Calculated properties

[LDA] AlCsSe2 (#40), Cd(Al) defect, sublattice concentration 1/8: total magnetic moment per cell = 0.904 μB, maximum local spin moment = 0.143 μB
[r²SCAN+D3(BJ)-ATM] tellurium trioxide (#182), Nb(Te) defect, sublattice concentration 1/12: total magnetic moment per cell = 1 μB, maximum local spin moment = 0.098 μB
[AM05] delafossite copper indium oxide, Nb(In) defect, sublattice concentration 1/7: total magnetic moment per cell = 0.000 μB, maximum local spin moment = 0.000 μB
[LDA] monoclinic silver carbonate, Ni(Ag) defect, sublattice concentration 1/12 (remark: doubtful): total magnetic moment per cell = 0.000 μB, maximum local spin moment = 0.000 μB
[r2SCAN] Rh2O3(II)-type alumina, As(O) defect (site 1 of 2), sublattice concentration 1/24: total magnetic moment per cell = 1 μB, maximum local spin moment = 0.313 μB
[r2SCAN] Ga3In3B2As8 (#6), Si(In) defect (site 1 of 3), sublattice concentration 1/6 (remark: doubtful): total magnetic moment per cell = 0.407 μB, maximum local spin moment = 0.085 μB
[r2SCAN] RuSrTeO6 (#149), N(O) defect, sublattice concentration 1/18: total magnetic moment per cell = 5 μB, maximum local spin moment = 1.377 μB
[PBEsol] BeZn2STe2 (P63mc), Cl substituting for S, 1 in 8 (remark: doubtful: the moment doesn't fit the electron count, so bands are partly filled on this k-mesh): total magnetic moment per cell = 0.555 μB, maximum local spin moment = 0.029 μB